Simulation summary

## AlBiO3 [P4mm]
HSE06@PBE results
calculated band-gap energy: 3.04 eV

## WSnO5 [I4mm], under an applied pressure of 3 GPa
DFT-PBEsol results
calculated smallest direct gap: 2.324 eV

## Si2GeSn [R3m]
DFT (r2SCAN) results
ΔH_f: 0.13 eV/atom

## CdZnCl4 [P2/m]
DFT (LDA) results
effective mass of electrons: 0.34 m₀